Computed values

r2SCAN+rVV10 gives the etch step HBr(g) → Br (on 1 Zr) + H (on 1 O) (HBr splitting its H-Br bond, starting over Zr and O) on adsorbate-free m-ZrO2(-111) (1.33 nm² surface cell) (remark: not checked against measurements) an E(product) − E(separated reactants) of -2.15 eV.

r2SCAN+rVV10 predicts that the reaction ZnEt2 → C4H9Zn* + H* (by C-H scission; ZnEt2 = diethylzinc) at a full inhibitor layer of (dimethylamino)trimethylsilane (bound by SiMe3(NMe2) → SiC5H14N* + ½ H2; 2.0 per nm²) on clean Mo(110) (1.54 nm² supercell) (remark: not checked against measurements; other bonds change too; the inhibitors move aside, over an unknown barrier) has a reaction energy before product desorption, relative to the separated reactants of -2.92 eV.

RPBE//rev-vdW-DF2 gives the reaction MeCpH* → (MeCp)* + H* on Ru(0001) (MeCpH: 1-methylcyclopentadiene) (remark: not checked against measurements) an energy of reaction with all species adsorbed separately of -0.59 eV.

rev-vdW-DF2//r2SCAN+rVV10 predicts that the reaction O-H* + HfCp(NMe2)3 → O-Hf(NMe2)3* + CpH (HfCp(NMe2)3 = (cyclopentadienyl)tris(dimethylamido)hafnium) on a-HfO2 with an OH site density of 6.7 sites/nm² (1.19 nm² supercell) (remark: not checked against measurements; one patch of a glass that a learned potential made) has an annealed-surface reaction energy, separated reactants to separated products of -0.72 eV.

RPBE//r2SCAN+rVV10 gives the reaction Ga(C2H5)2* → GaH(C2H5)* + C2H4(g) (β-hydride elimination; the group's β H atom goes to the Ga atom that bore the alkyl) at the two atoms of one dimer (Si-Ga(C2H5)2 and Si-H) on otherwise H-terminated Si(001)-(2×1) (2.36 nm² supercell) (remark: not checked against measurements) an E(separated products) − E(initial state) of 0.84 eV.

r2SCAN+rVV10//rev-vdW-DF2 gives the reaction Ti(CH3CH(CH3)OH)(CH3CH(CH3)O)N* → Ti(CH3CH(CH3)O)N* + CH3CH(CH3)OH* on N/Ti-terminated TiN(100) (remark: this method puts whole depositions too far uphill) an energy of reaction with all species adsorbed separately of 0.73 eV.

r2SCAN+rVV10//rev-vdW-DF2 predicts that the elementary step BH2N(C(CH3)(NCH3))(CH3)* → BH2* + Me-amd* on the (111) surface of iridium (Me-amd: N,N'-dimethylacetamidinate) (remark: not checked against measurements; a bond is so stretched that an adsorbate may be little more than its pieces) has an energy of reaction with all species adsorbed separately of 0.09 eV.

r2SCAN+rVV10//rev-vdW-DF2 gives the reaction cyclo[CH(Si)CHCHCHCH]* → (Cp)* + Si* on Si-terminated Mo3Si(110) (remark: not checked against measurements) an energy of reaction with all species adsorbed separately of -0.38 eV.